Q: What does r2SCAN meta-GGA give for CaInBr₃ (Cmcm)?
A: The r2SCAN electronic dielectric constant is 4.05.

Task: estimate the r2SCAN meta-GGA result for CaLu₂H₄O₂ (Imm2).
Answer: r2SCAN electronic dielectric constant 4.45